Computed values

Within r²SCAN+rVV10, orthorhombic Ca5Ga2Sb6 (010) (space group Pbam) (terminated by a half layer of Ca, with Ca and Sb beneath) is found to have a workfunction of 3.27 eV.

Within DFT (r2SCAN), tetragonal Ru2Al3 (103) (space group I4/mmm) (Al-terminated, with Ru beneath) is found to have a workfunction of 4.58 eV.

The (101) surface of LaRh2Si2N (space group I4/mmm) (ending in half a plane of La over Rh) was studied in DFT (r2SCAN), where its workfunction equals 2.85 eV.

Within DFT (r2SCAN), the (100) surface of CeSn3 (space group Pm-3m) (ending in CeSn over 2 Sn) is found to have a workfunction of 3.33 eV.